Hg4S3Se (P3m1) | PET-MAD-S 1.6 (machine-learned potential) | softest optical mode frequency at q = 0 (negative if unstable) 18.77 cm⁻¹
anti-NiAs-type NbN, uniaxial strain ∥ [0001]: +2.4%, transverse dimensions constant | GGA-PBE | softest optical mode frequency at q = 0 (negative if unstable) 160.3 cm⁻¹
Tl3SbTe3 (R3m) | MACE-MPA-0 (machine-learned potential) (remark: doubtful: it relaxed to a cell whose proportions differ from the given one's by over 8%) | softest optical mode frequency at q = 0 (negative if unstable) 23.99 cm⁻¹
tetragonal Sr2SnPbO6 (P4mm, tetragonal) | SevenNet-0 (machine-learned potential) | softest optical mode frequency at q = 0 (negative if unstable) 38.71 cm⁻¹